First-principles data

DFT (r2SCAN) gives tetragonal CuAg2PSe4 [I-4] a formation energy per atom of -0.17 eV atom⁻¹.